DFT results

Ti solute diffusion in the bcc W lattice was studied in DFT (PBEsol) (remark: the same calculation in r2SCAN missed its lab check), where its migration barrier of the pair of substitutional Ti and a vacancy on W sites equals 1.85 eV.